Computed values

Compound; Case; Theory; Remark; Initial-state energy (molecule next to the bond) referenced to the free gas and the bare glass [eV]
ZrSiO4 in the amorphous state; reaction Si-O + H2O → Si-OH + H-O of one molecule with one Si-O bond, one reaction site chosen for a low transition state: 1.67 Å bond, attacked Si 4-fold coordinated by O, leaving O linked to 1 Si and 2 Zr, making angles of 98° and 105° with the bond; rev-vdW-DF2 on r²SCAN+rVV10 geometries; "not checked against measurements; a learned potential made the glass; other bonds change too; the search is unsure in glasses with a metal"; -0.72
B/P co-doped amorphous silica (3 B and 2 P per 14 Si, Si28B6P4O75 supercell); reaction P-O + H2 → P-H + H-O of one molecule with one P-O bond, one 1.57 Å bond screened for low product energy, nearest neighbours 4 O for the attacked P and 1 P plus 1 Si for the leaving O, whose bond angle is 163°; r²SCAN+rVV10; "not checked against measurements; the glass is a bond-switching model"; -0.10
amorphous organosilicate dielectric (SiCOH) averaging 0.67 methyl groups per silicon atom (simulated as Si27C18O45H54); reaction Si-CH3 + CH3OH → Si-OCH3 + CH4 of one molecule with one Si-CH3 bond, for one 1.83 Å Si–C bond selected for low transition-state energy, attacked Si coordinated by 3 O and 1 C, leaving C by 3 H and 1 Si, at 111°, 111° and 111° to the breaking bond; rev-vdW-DF2 on r²SCAN+rVV10 geometries; "not checked against measurements; the glass is a bond-switching model"; -0.46
Zn2SiO4 in the amorphous state; reaction Zn-O + H2O → Zn-OH + H-O of one molecule with one Zn-O bond, for cleavage of one typical Zn–O bond of length 2.07 Å, Zn center bound to 5 O, departing O bound to 1 Si and 3 Zn, angles at O of 96°, 117° and 121° to the bond; rev-vdW-DF2 on r²SCAN+rVV10 geometries; "not checked against measurements; a learned potential made the glass; other bonds change too; the search is unsure in glasses with a metal"; 0.82
amorphous SiN:H network in which H makes up 20% of the atoms (Si44N62H26 cell); reaction Si-H + NH3 → Si-NH2 + H2 of one molecule with one Si-H bond, one representative site, reacting bond 1.48 Å, attacked Si coordinated by H (1.48 Å) and 3 N (1.71, 1.75, 1.75 Å), leaving H by 1 Si; PBE0-D3(BJ) on r²SCAN+rVV10 geometries; "not checked against measurements; the glass is a bond-switching model"; -0.19
amorphous hydrogenated carbon (a-C:H) containing 36 at.% hydrogen (C96H54 model); reaction C=C + H2O → C(OH)-CH of one molecule with one C=C bond, at one 1.37 Å bond picked for a low product, with the attacked C bonded to 1 H and 2 C, and the double bond's other C to 3 C at angles of 108° and 127° to the bond; r²SCAN+rVV10; "not checked against measurements; the glass is a bond-switching model"; -0.40
Si22C22O33H66 supercell representing low-k OSG (SiCOH) with one terminal methyl per Si; reaction Si-O + HCl → Si-Cl + H-O of one molecule with one Si-O bond, at one 1.64 Å bond picked for a low transition state, with the attacked Si bonded to O at 1.62, O at 1.64, O at 1.65 and C at 1.84 Å, and the leaving O to 2 Si at an angle of 127° to the bond; r²SCAN on r²SCAN+rVV10 geometries; "not checked against measurements; the glass is a bond-switching model"; -0.28
OSG (SiCOH) with a Si-CH2-Si to Si-O-Si ratio of 1:3 (Si32C16O48H32 cell); reaction Si-C + HF → Si-F + H-C of one molecule with one Si-C bond, representative scissile bond of 1.86 Å, attacked Si center bearing 2 O and 2 C, departing C bearing 2 H and 2 Si, angled 107°, 110° and 115° from that bond; PBE0-D3(BJ) on r²SCAN+rVV10 geometries; "not checked against measurements; the glass is a bond-switching model"; -0.45
7 at.% F-doped silica glass (SiOF) modeled as Si36F8O68; reaction Si-F + NH3 → Si-NH2 + HF of one molecule with one Si-F bond, at one 1.58 Å bond picked for a low transition state, with the attacked Si bonded to F at 1.58, O at 1.60, O at 1.61 and O at 1.62 Å, and the leaving F to Si at 1.58 Å, the 1st of 2 such; PBE0-D3(BJ) on r²SCAN+rVV10 geometries; "not checked against measurements; the glass is a bond-switching model"; -0.18
a-SiO2 (1 OH per 6 Si, Si36O75H6 supercell); reaction Si-O + H2O → Si-OH + H-O of one molecule with one Si-O bond, for one representative 1.62 Å Si–O bond, attacked Si coordinated by 4 O, leaving O by 2 Si, Si–O–Si angle 142°; rev-vdW-DF2 on r²SCAN+rVV10 geometries; "not checked against measurements; the glass is a bond-switching model"; -0.68
borosilicate glass with a 4:15 molar ratio of boron to silicon (model composition Si30B8O72); reaction Si-O + H2O → Si-OH + H-O of one molecule with one Si-O bond, for one representative 1.62 Å Si–O bond, attacked Si coordinated by 4 O, leaving O by 2 Si, Si–O–Si angle 136°; PBE0-D3(BJ) on r²SCAN+rVV10 geometries; "not checked against measurements; the glass is a bond-switching model"; 0.03
SiO2 glass of ordinary density modelled by the bond-switching method; reaction Si-O + HF → Si-F + H-O of one molecule with one Si-O bond, for one representative 1.61 Å Si–O bond, attacked Si coordinated by 4 O, leaving O by 2 Si, Si–O–Si angle 141°; r²SCAN+rVV10; "not checked against measurements; the glass is a bond-switching model"; -0.35
non-crystalline SiOₓ of composition x = 1.5 (Si44O66 cell); reaction Si-O + H2O → Si-OH + H-O of one molecule with one Si-O bond, for one representative 1.63 Å Si–O bond, attacked Si coordinated by 4 O, leaving O by 2 Si, Si–O–Si angle 156°; rev-vdW-DF2 on r²SCAN+rVV10 geometries; "not checked against measurements; the glass is a bond-switching model"; -0.35
hydrogenated amorphous silicon carbonitride (SiCN:H) with 39% H (modelled as Si36N22C28H54); reaction Si-CH3 + H2 → Si-H + CH4 of one molecule with one Si-CH3 bond, at one 1.87 Å bond picked for a low transition state, with the attacked Si bonded to 2 N and 2 C, and the leaving C to 3 H and 1 Si at angles of 109°, 110° and 114° to the bond; r²SCAN on r²SCAN+rVV10 geometries; "not checked against measurements; the glass is a bond-switching model"; 0.00
amorphous Al2O3; reaction Al-O + NH3 → Al-NH2 + H-O of one molecule with one Al-O bond, at one 1.91 Å bond picked as typical, with the attacked Al bonded to 5 O, and the leaving O to 4 Al at angles of 91°, 92° and 156° to the bond; rev-vdW-DF2 on r²SCAN+rVV10 geometries; "not checked against measurements; a learned potential made the glass; other bonds change too; the search is unsure in glasses with a metal; the starting state may be no true minimum"; 0.98
H-containing amorphous SiBCN (8 at.% H, simulated as Si28B24N54C8H10); reaction B-C + NH3 → B-NH2 + H-C of one molecule with one B-C bond, local environment of one bond selected as typical: 1.57 Å long, 2 N and 1 C on the attacked B, 2 B and 2 Si on the outgoing C, whose other bonds lie at 108°, 113° and 114° to it; rev-vdW-DF2 on r²SCAN+rVV10 geometries; "not checked against measurements; the glass is a bond-switching model; this glass's gap and easiest reactions may be those of defects"; -0.24
amorphous SiC:H with a hydrogen content of 42 at.% (simulation cell Si40C44H60); reaction Si-C + H2O → Si-OH + H-C of one molecule with one Si-C bond, for cleavage of one typical Si–C bond of length 1.9 Å, Si center bound to 4 C, departing C bound to 2 H and 2 Si, angles at C of 106°, 108° and 109° to the bond; r²SCAN+rVV10; "not checked against measurements; the glass is a bond-switching model"; -0.29
Si46N32C26H28 model of a-SiCN:H at 21 at% H; reaction Si-C + HF → Si-F + H-C of one molecule with one Si-C bond, at one 1.91 Å Si–C linkage selected for a low-energy final state, target Si bonded to 2 N and 2 C, leaving C to 1 H and 3 Si, with Si–C–X angles of 84°, 114° and 122°; rev-vdW-DF2 on r²SCAN+rVV10 geometries; "not checked against measurements; the glass is a bond-switching model; this glass's gap and easiest reactions may be those of defects"; -0.62
HfAl2O5 in the amorphous state; reaction Hf-O + H2O → Hf-OH + H-O of one molecule with one Hf-O bond, at one 3.89 Å bond picked for a low transition state and for a low product, with the attacked Hf bonded to 6 O, and the leaving O to 1 Al and 2 Hf at angles of 64°, 67° and 134° to the bond; r²SCAN on r²SCAN+rVV10 geometries; "not checked against measurements; a learned potential made the glass; other bonds change too; the search is unsure in glasses with a metal; counted from a lower form of the glass"; -0.91
Si4O5N2 in the amorphous state; reaction Si-O + H2O → Si-OH + H-O of one molecule with one Si-O bond, scission of a representative 1.62 Å bond, with 3 O and 1 N around the attacked silicon and 2 Si subtending 124° at the leaving oxygen; r²SCAN+rVV10; "not checked against measurements; a learned potential made the glass"; -0.55
GeSe2 in the amorphous state; reaction Se-Se + HF → Se-F + H-Se of one molecule with one Se-Se bond, at one 2.41 Å bond picked for a low transition state and for a low product, with the attacked Se bonded to 1 Ge and 1 Se, and the leaving Se to 1 Ge and 1 Se at an angle of 86° to the bond; r²SCAN+rVV10; "not checked against measurements; a learned potential made the glass"; -0.55
H-containing amorphous SiOCN (11 at.% H, simulated as Si40O40N18C10H14); reaction Si-N + HF → Si-F + H-N of one molecule with one Si-N bond, one typical 1.72 Å Si–N bond, bonded neighbours: 2 O and 2 N for the target Si, 3 Si for the outgoing N, whose back-bonds lie at 122° and 127° to the bond; r²SCAN on r²SCAN+rVV10 geometries; "not checked against measurements; the glass is a bond-switching model"; -0.29
In2O3 in the amorphous state; reaction In-O + H2O → In-OH + H-O of one molecule with one In-O bond, one bond chosen for a low-lying TS, d(In–O) = 2.02 Å, ∠In–O–In = 98° and 138° from this bond, 6 O on the attacked In, 3 In on the leaving O; PBE0-D3(BJ) on r²SCAN+rVV10 geometries; "not checked against measurements; a learned potential made the glass; other bonds change too; the search is unsure in glasses with a metal"; -0.41
OSG (SiCOH) with one methyl group per three Si atoms (modeled as Si30C10O55H30); reaction Si-O + NH3 → Si-NH2 + H-O of one molecule with one Si-O bond, for one representative 1.61 Å Si–O bond, attacked Si coordinated by 4 O, leaving O by 2 Si, Si–O–Si angle 132°; r²SCAN+rVV10; "not checked against measurements; the glass is a bond-switching model"; -0.36
amorphous Ga2O3; reaction Ga-O + H2O → Ga-OH + H-O of one molecule with one Ga-O bond, at one 1.82 Å bond picked as typical, with the attacked Ga bonded to 4 O, and the leaving O to 3 Ga at angles of 119° and 133° to the bond; PBE0-D3(BJ) on r²SCAN+rVV10 geometries; "not checked against measurements; a learned potential made the glass; other bonds change too; the search is unsure in glasses with a metal"; -0.73
amorphous InGaZnO4; reaction In-O + H2O → In-OH + H-O of one molecule with one In-O bond, at one 2.09 Å bond picked as typical, with the attacked In bonded to 5 O, and the leaving O to 1 Ga, 1 Zn and 1 In at angles of 102° and 137° to the bond; r²SCAN+rVV10; "not checked against measurements; a learned potential made the glass; other bonds change too; the search is unsure in glasses with a metal"; -0.39
PSG with a 1:8 P:Si atomic ratio (modeled as Si32P4O74); reaction Si-O + NH3 → Si-NH2 + H-O of one molecule with one Si-O bond, at one 1.63 Å bond picked for a low transition state and for a low product, with the attacked Si bonded to 4 O, and the leaving O to 1 P and 1 Si at an angle of 155° to the bond; PBE0-D3(BJ) on r²SCAN+rVV10 geometries; "not checked against measurements; the glass is a bond-switching model"; -0.72
TiO2 in the amorphous state; reaction Ti-O + NH3 → Ti-NH2 + H-O of one molecule with one Ti-O bond, a single 1.79 Å bond, picked for its low product energy, between the attacked Ti (bound to 5 O) and the leaving O (bound to 2 Ti, bond angle 138°); r²SCAN on r²SCAN+rVV10 geometries; "not checked against measurements; a learned potential made the glass; other bonds change too; the search is unsure in glasses with a metal"; -0.43
amorphous SiOₓ with x = 1.75 (modelled as Si40O70); reaction Si-O + HF → Si-F + H-O of one molecule with one Si-O bond, at one 1.62 Å bond picked as typical, with the attacked Si bonded to 4 O, and the leaving O to 2 Si at an angle of 125° to the bond; PBE0-D3(BJ) on r²SCAN+rVV10 geometries; "not checked against measurements; the glass is a bond-switching model"; -0.38
H12Si108 model of a-Si:H with 10% H; reaction Si-H + H2O → Si-OH + H2 of one molecule with one Si-H bond, at one 1.49 Å bond picked as typical, with the attacked Si bonded to H at 1.49, H at 1.49, Si at 2.30 and Si at 2.30 Å, and the leaving H to 1 Si; rev-vdW-DF2 on r²SCAN+rVV10 geometries; "not checked against measurements; a learned potential made the glass; some cells of the glass have a lower form"; 0.48
Zr2Al2O7 in the amorphous state; reaction Al-O + NH3 → Al-NH2 + H-O of one molecule with one Al-O bond, one site selected for a low-lying product, d(Al–O) = 1.79 Å, attacked Al with 4 O neighbors, leaving O with 2 Al and 1 Zr, ∠ at O = 112° and 135° from this bond; r²SCAN on r²SCAN+rVV10 geometries; "not checked against measurements; a learned potential made the glass; other bonds change too; the search is unsure in glasses with a metal"; 1.27
Hf2Si2O5N2 in the amorphous state; reaction Hf-O + H2O → Hf-OH + H-O of one molecule with one Hf-O bond, single site selected for low ETS, d(Hf–O) = 2.02 Å, attacked Hf bonded to 3 O + 2 N, leaving O to 3 Hf, ∠Hf–O–Hf = 122° and 133° from this bond; rev-vdW-DF2 on r²SCAN+rVV10 geometries; "not checked against measurements; a learned potential made the glass; other bonds change too; the search is unsure in glasses with a metal"; -1.63